Formula; Space group; Functional; net magnetization [μB per atom]
Nb2MnInO8; C2/c, monoclinic; DFT-r2SCAN; 0.33